Simulation summary

Compound & Space group & Case & Theory & Result \\
\hline
cobalt digermanide (CoGe$_{2}$) & Cmce & ε$_{biax}$ = -1.5% in the (100) plane & r²SCAN & mean density of states in a window of roughly ±0.4 eV centred on E$_{F}$ 0.367 states/eV per atom; strain energy 5.893 meV per atom; half-trace of the in-plane stress tensor (compression negative) -4.568 GPa \\
Ta2NbN3 & Ima2 & - & HSE12s & mean density of states in a window of roughly ±0.4 eV centred on E$_{F}$ 0.087 states/eV per atom \\
MgFe$_{2}$O$_{3}$ & Immm & - & r²SCAN & mean density of states in a window of roughly ±0.4 eV centred on E$_{F}$ 0.343 states/eV per atom; electron spin polarization in an energy window around E$_{F}$ -99.99 %; maximum local spin moment 3.587 μ_B \\
LaSc5N6 & P-3m1 & - & BEEF-vdW & mean density of states in a window of roughly ±0.4 eV centred on E$_{F}$ 0.065 states/eV per atom \\